DFT results

PET-MAD-S 1.6+D3(BJ) (machine-learned potential) predicts that β-yttrium disilicate (-1.5% biaxial strain in the (001) plane) has an E_strain of 3.777 meV atom⁻¹ and a mean in-plane normal stress in the tension-positive convention of -3.134 GPa. PBE+D3(BJ) predicts that NbS8Ta3 (space group Pmm2) (+1% biaxial strain in the (010) plane) has an E_strain of 2.575 meV atom⁻¹ and a mean in-plane normal stress in the tension-positive convention of 2.504 GPa.